Simulation summary

crystal	space group	system	functional	remark	result
Mg4Ag5Bi(110) surface	P4/mmm	9.5 Å film	HISS	doubtful: it includes the strain energy of another functional's geometry	surface energy 0.70 J/m²
Zr2Nb2CN	P4mm	Hf substitutional on Zr (next to 1 N), 25% Hf	HSE06 hybrid DFT	-	density of states within about 0.4 eV of the Fermi level 0.423 states/eV per atom
Hf4AuZn3	Pmm2	neutral Au interstitial, 32-atom cell	MS0	-	density of states within about 0.4 eV of the Fermi level 0.732 states/eV per atom
AcScTeO6	P312	-	MACE-MPA-0 (machine-learned potential)	without LO-TO splitting	highest zone-center phonon 664 cm⁻¹
Mg3Pb4Se7	C2/m	neutral Mg vacancy (site 1 of 2), 42-atom cell, from the pure elements	r2SCAN+SOC	doubtful: it includes the strain energy of another functional's geometry	formation energy 3.30 eV
Mg2Pd3Bi	C2/m	-	r2SCAN meta-GGA	-	lattice constant a 7.944 Å; lattice constant b 4.609 Å; lattice constant c 5.721 Å; density 9.145 g/cm³; mean distance to the nearest neighbour 2.731 Å; mean distance from Bi to its 8 nearest neighbours 2.868 Å
Zn2ZrGe2	Cmcm	(110) surface, 11.2 Å film	r2SCAN+D3(BJ)-ATM	-	work function 4.61 eV
Pt2Pd5Al	Pbam	neutral N interstitial defect, 32-atom cell	HSE06 hybrid DFT	-	density of states within about 0.4 eV of the Fermi level 0.598 states/eV per atom
NbPtSi(110) surface	Pnma	9.8 Å film	HSE06 hybrid DFT	-	density of states within about 0.2 eV of the Fermi level 0.464 states/eV per atom
orthorhombic AgInSe2(010) surface	-	4.3 Å film	TASK	-	electron affinity 3.26 eV
LaCu3Ge2(10-10) surface	P63/mmc	3.5 Å film	r2SCAN meta-GGA	-	mean distance to the nearest neighbour 2.497 Å; distance between the film's outermost nuclei 3.334 Å; shortest distance between two atoms 2.384 Å
BaPb5HfO8	Immm	-	HSE06 hybrid DFT	-	density 8.908 g/cm³; mean distance to the nearest neighbour 2.362 Å; lattice constant a 7.221 Å; lattice constant b 7.379 Å; lattice constant c 10.35 Å; mean distance from Ba to its 6 nearest neighbours 2.639 Å